First-principles data

[GGA-PBEsol] ZrSnS4 in Imma (remark: doubtful: the result may have an error that comes from the set-up or the analysis): average electron effective mass = 0.29 m_0
[vdW-DF2] La2Zn4Al3Si in C222, Mg substituting for Zn (site 2 of 3), 1 in 12 (remark: doubtful: it includes the strain energy of another functional's geometry): substitutional energy = 0.34 eV
[r²SCAN] MgTiIrPt in I-4m2, (100) surface, 8.3 Å film: E_vac − EF = 4.47 eV
[HSE] InCdBr3 in Pnma, Se(Br) center (2-fold site), 1 in 24: calculated largest gap near EF = 1.326 eV, calculated gap between the highest occupied and lowest unoccupied levels = 1.326 eV, M_tot per cell = 1 μ_B, highest spin magnetic moment among all atomic sites = 0.278 μ_B
[WC] RhPd5 in Cmmm, (100) surface, 7.7 Å film: E_vac − EF = 5.11 eV
[BEEF-vdW] A15 V3Pd in Pm-3n, Ir substituting for V, 1 in 24: D(E) averaged from about 0.4 eV below to about 0.4 eV above EF = 1.318 states/eV per atom
[r²SCAN] TiAlN2 in R-3m, (11-20) surface, 4.3 Å film: mean nearest-neighbour distance = 2.018 Å, slab thickness between the outermost nuclei = 2.850 Å, min. internuclear distance = 1.976 Å
[PBEsol+U] Ba2CoB2O6 in C2/m, (010) surface, 7.9 Å film (remark: not the ground state): net spin moment = 0.27 μB/atom
[r²SCAN+SOC] LaY2AlC in P2/m, Ba(La) center, 1 in 6: D(E) averaged from about 0.4 eV below to about 0.4 eV above EF = 0.546 states/eV per atom
[DD-PBE0] Ag3VSe4 in P-43m: calculated largest gap near EF = 1.684 eV, calculated gap between the highest occupied and lowest unoccupied levels = 1.684 eV
[SOGGA11-X] MgCd3SSe3 in Cm, Be(Mg) center, 1 in 4: calculated largest gap near EF = 3.756 eV, calculated gap between the highest occupied and lowest unoccupied levels = 3.756 eV
[GGA-PBEsol] CrPd4Au4 in I4/mmm, (100) surface, 8.4 Å film (remark: not the ground state): net spin moment = 0.37 μB/atom
[HSE] CdGa4O7 in C2/c, O(i)^× center, 24-atom cell: calculated largest gap near EF = 3.697 eV, calculated gap between the highest occupied and lowest unoccupied levels = 3.697 eV
[HISS] La2Cu4AlSn3 in P-4m2: D(E) averaged from about 0.4 eV below to about 0.4 eV above EF = 0.307 states/eV per atom
[rev-vdW-DF2] TiPd6Bi in P4/mmm, V(Pd)^× center (next to 2 Bi, 8 Pd and 2 Ti), 32-atom cell: D(E) averaged from about 0.4 eV below to about 0.4 eV above EF = 0.558 states/eV per atom
[MS1] Y2HfN3 in I4/mmm (remark: doubtful: it includes the strain energy of another functional's geometry): enthalpy of formation = -1.76 eV per atom
[GGA-PBEsol] Rh2B, thin film exposing the (001) face, about 8 Å thick, with Pd for the outermost Rh: mean nearest-neighbour distance = 2.040 Å, geometric thickness (center to center of the outermost atoms) = 6.312 Å, distance from a substituent to the closest unsubstituted atom of the slab = 2.050 Å
[vdW-DF3-opt1] MoPt2 in Immm, (100) surface, 6.9 Å film (remark: doubtful: it includes the strain energy of another functional's geometry): E_surf = 2.85 J/m^2
[HSE06+D3(BJ)] Sn4SSe7 in Cm, two-dimensional (2D) nanosheet, 1 layer (remark: doubtful): average electron effective mass = 0.32 m_0
[optB86b-vdW] La2PtPdP2 in P-6m2, S(P) center (next to 3 Pd), 1 in 8 (remark: doubtful: it includes the strain energy of another functional's geometry): substitutional energy = -0.41 eV
[GGA-PBEsol] Pd9AgZn2 in P4/mmm, neutral Zn vacancy, 48-atom cell: D(E) averaged from about 0.4 eV below to about 0.4 eV above EF = 0.890 states/eV per atom
[r²SCAN+D3(BJ)+SOC] GeSeTe in C2/m, two-dimensional (2D) nanosheet, 1 layer: D(E) averaged from about 0.2 eV below to about 0.2 eV above EF = 0.381 states/eV per atom
[LDA] HfTiB4 in I-4m2, (100) surface, 8.0 Å film (remark: doubtful: it includes the strain energy of another functional's geometry): E_surf = 4.11 J/m^2
[r²SCAN+rVV10] Pt6Ni5Si in Cmmm, (010) surface, 11.5 Å film: E_surf = 2.64 J/m^2